DFT results

Within PBEsol, HfMoN2 (Pnnm) (-0.5% uniaxial strain along [010]) is found to have a near-Fermi-level density of states (DOS, window half-width ≈ 0.2 eV) of 0.434 states/eV per atom, a ΔE vs. the undeformed cell of 0.606 meV/atom and a uniaxial normal stress (compression negative) of -3.153 GPa.